DFT results

Crystal & Symmetry & System & Functional & Remark & Result \\
\hline
2H-WSe$_{2}$ & - & C$_{\mathrm{Se}}$, under the most favourable growth conditions for the dopant, Δμ_C = 0 eV and Δμ_Se = -0.72 eV relative to the elemental phases & r²SCAN+rVV10 with HSE06 band edges & not checked against measurements & formation energy with Fermi level at valence band top (charge 0) 2.44 eV; formation energy with Fermi level at valence band top (charge -1) 3.25 eV; formation energy with Fermi level in mid gap 2.44 eV \\
fluorite CaF$_{2}$ & - & Ti$_{\mathrm{i}}$, under the most favourable growth conditions for the dopant, Δμ_Ti = 0 eV relative to the elemental phase & r²SCAN with HSE06 band edges & a lower state may be missing; an unsure finite-size correction; not checked against measurements & formation energy with Fermi level at valence band top (charge +2) -9.65 eV; formation energy with Fermi level in mid gap -0.20 eV \\
α-Al$_{2}$O$_{3}$ & R$\bar{3}$c, no. 167 & W$_{\mathrm{i}}$, each chemical potential set to the energy per atom of the pure element & HSE06 & a lower state may be missing; an unsure finite-size correction; a hybrid suits this metal reservoir poorly; not checked against measurements & formation energy with Fermi level at valence band top (charge +6) -8.61 eV \\
BN & F$\bar{4}$3m, no. 216 & C$_{\mathrm{i}}$, under the most favourable growth conditions for the dopant, Δμ_C = 0 eV relative to the elemental phase & r²SCAN with HSE06 band edges & a lower state may be missing; not checked against measurements & formation energy with Fermi level at valence band top (charge +2) 7.17 eV; formation energy with Fermi level at valence band top (charge +1) 8.25 eV; formation energy with Fermi level at valence band top (charge 0) 10.88 eV; formation energy with Fermi level at valence band top (charge -1) 15.05 eV; formation energy with Fermi level at valence band top (charge -2) 20.74 eV; formation energy with Fermi level in mid gap 10.88 eV \\